DFT results

TASK run on Sb3InSe2S2Te2 (Cm) finished: hole mass (harmonic mean over directions) = 0.304 m_e